formula; case; theory; remark; result
the gas-phase reaction Si(CH3)3(N(C(CH3)(NCH3))(CH3)) → CH3NC(CH3)NCH2 + SiH(CH3)3; -; optB88-vdW//PBE0-D3(BJ); the same calculation in ωB97M-V missed its lab check on main-group barriers; one-step enthalpy of activation, 298 K 284.6 kJ/mol
gas-phase abstraction Ru(EtCp)(dmpd) + OH → Ru(cyclo[C(CH2CH2)CHCHCHCH])(dmpd) + H2O; dmpd: 2,4-dimethylpentadienyl; PW6B95-D3(BJ)//ωB97X-D3(BJ); "the same calculation in ωB97M-V missed its lab check on activation energies; the saddle lies below the separated products"; ΔH‡(298 K) relative to separated reactants on the doublet surface -26.5 kJ/mol
gas-phase reaction Nb(N(CH3)2)5 → Nb(CH3NCH2)(N(CH3)2)3 + HN(CH3)2; -; optB88-vdW//PBE0-D3(BJ); the same calculation in ωB97M-V missed its lab check on main-group barriers; one-step enthalpy of activation, 298 K 119.5 kJ/mol
gas-phase silylation reaction TaBr5 + SiH2Cl2 → Ta(SiHCl2)Br4 + HBr; -; PBE0-D3(BJ)//ωB97X-D3(BJ); not checked against measurements; enthalpy of the singlet transition state relative to the separated reactants at 298 K 119.0 kJ/mol
homogeneous gas-phase protolytic reaction between TiF4 and HCl producing TiClF3 and HF; -; r²SCAN-D4//ωB97X-D3(BJ); the same calculation in ωB97M-V missed its lab check on activation energies; enthalpy of the singlet transition state relative to the separated reactants at 298 K 33.3 kJ/mol
the gas-phase reaction BiH3 → BiH + H2; -; ωB97M-V//PBE0-D3(BJ); "not checked against measurements; the products need a change of spin"; "Δ‡H at 298 K (one step) 105.8 kJ/mol; ΔG^‡ for one step at 298 K, 1 bar 103 kJ/mol; ΔG^‡ for one step at 500 K, 1 bar 102 kJ/mol; ΔG^‡ for one step at 700 K, 1 bar 101 kJ/mol"
the gas-phase ligand exchange MoCl4 + SiH2I2 → MoCl3I + SiH2ClI; -; ωB97M-V//ωB97X-D3(BJ); not checked against measurements; enthalpy of activation at 298 K (triplet pathway, from separated reactants) 62.8 kJ/mol
gas-phase reaction NH3 + cyclo[OSiH2OSiH2] → NH2SiH2OSiH2OH; "second reactant: a molecular model of a siloxane ring of two Si; surface modeled: silica"; PBE0-D3(BJ)//ωB97X-D3(BJ); not checked against measurements; enthalpy of the singlet transition state relative to the separated reactants at 298 K 30.0 kJ/mol
the gas-phase reaction Ga(NEt2)3 → Ga(NHEt)(NEt2)2 + C2H4; -; CCSD(T)//PBE0-D3(BJ); not checked against measurements; Δ‡H at 298 K (one step) 267.4 kJ/mol
gas-phase oxidative addition of CH4 to RhCl(PF3) to form RhH(CH3)Cl(PF3); -; r²SCAN-D4//ωB97X-D3(BJ); the same calculation in ωB97M-V missed its lab check on activation energies; enthalpy of the singlet transition state relative to the separated reactants at 298 K -24.5 kJ/mol
the gas-phase silylation TiCl4 + SiHCl3 → Ti(SiCl3)Cl3 + HCl; -; ωB97M-V//ωB97X-D3(BJ); not checked against measurements; enthalpy of the singlet transition state relative to the separated reactants at 298 K 204.5 kJ/mol
the gas-phase reaction Ti(NEtMe)4 + HF → TiF(NEtMe)3 + HNEtMe; -; r²SCAN-D4//PBE0-D3(BJ); "not checked against measurements; the reactants first form a complex; the barrier from the reactants' complex may be much higher"; single-step enthalpy barrier at 298 K from separated reactants -52.3 kJ/mol
MoO2Cl2 + CO → MoOCl2 + CO2 (O transfer, gas phase); -; r²SCAN-D4//ωB97X-D3(BJ); the same calculation in ωB97M-V missed its lab check on activation energies; enthalpy of the singlet transition state relative to the separated reactants at 298 K 91.7 kJ/mol
the gas-phase abstraction MoOCl3 + CH3 → MoOCl2 + CH3Cl; -; r²SCAN-D4//ωB97X-D3(BJ); the same calculation in ωB97M-V missed its lab check on activation energies; enthalpy of activation at 298 K (triplet pathway, from separated reactants) 13.5 kJ/mol
gas-phase reaction MoCpH(CO)3 + NH3 → MoCp(NH2)(CO)3 + H2; -; PBE0-D3(BJ); "not checked against measurements; the barrier from the reactants' complex may be much higher"; "single-step enthalpy barrier at 298 K from separated reactants 274.8 kJ/mol; single-step activation entropy from isolated reactants at T = 298 K, p = 1 bar -151 J/(mol K)"
metathesis reaction PtCl2(CO)2 + SiH2Cl2 → PtHCl(CO)2 + SiHCl3 in the gas phase; -; r²SCAN-D4//ωB97X-D3(BJ); not checked against measurements; enthalpy of the singlet transition state relative to the separated reactants at 298 K 97.1 kJ/mol